Calculated properties

| crystal | system | method | remark | solute-to-nearest-Mo distance for the Co solute [Å] | Bader charge of the Co solute [e] | Hirshfeld-partitioned magnetic moment of solute Co [μ_B] | Voronoi cell volume of the Co solute [Å3] |
|---|---|---|---|---|---|---|---|
| Co at the coincidence interface of Mo(110) with Si-terminated 3C-SiC(111) | most stable site, one solute atom per 0.84 nm², matched at 6:5 surface cells, rotated by 19.5°, SiC strained by 2.3% and 0.2% | r²SCAN | an idealized interface, with no sites tried inside the SiC | 2.39 | -0.46 | 1.55 | 14.9 |